First-principles data

We ran RPBE//rev-vdW-DF2 on MoO2 on the Si-terminated (110) surface of Mo3Si (remark: the same calculation in rev-vdW-DF2 missed its lab check) and found that its adsorption energy (negative if bound) is -4.67 eV and its formation energy (against Mo(s), H2O(g) and H2(g)) is -1.08 eV.
When a Fe-on-C substitution (Fe_C) in 4H-SiC (4H structure, C(k) site, charge state 0, Fe off-site as in an interstitial–vacancy complex) is calculated with r2SCAN meta-GGA, the displacement of Fe from the lattice site is 1.10 Å.
We ran transition-state theory on rev-vdW-DF2//r2SCAN+rVV10 on the reaction O-H* + Ru(tmm)(CO)3 → O-Ru(CO)3(tmm·H)* (Ru(tmm)(CO)3 = tricarbonyl(trimethylenemethane)ruthenium) at a full inhibitor layer of bis(dimethylamino)dimethylsilane (bound by SiMe2(NMe2)2 + H* → SiC4H12N* + C2H7N; 1.9 per nm²) on disordered RuO2 layer on Ru(0001), with 3.8 OH per nm² (a model of ruthenium's native oxide) (1.57 nm² cell, gas at 10 Pa) (remark: not checked against measurements; from a constrained structure, not a true saddle; its electronic state is in doubt; one patch of a glass that a learned potential made; the true top may be higher; with estimated vibrations) and found that its Arrhenius activation energy of the reaction from the adsorbed state (250 °C) is 1.72 eV, its log10 of the rate constant of the reaction from the adsorbed state in s⁻¹ (250 °C) is -4.2 and its log10 of the forward rate per site in s⁻¹, ignoring the reverse reaction (250 °C) is -14.1.
When gaseous SiMe3(OPh) (name: trimethyl(phenoxy)silane) is calculated with ωB97M-V//ωB97X-D3(BJ) (remark: not checked against measurements), the vertical ionization energy is 8.50 eV and the adiabatic ionization energy is 7.85 eV.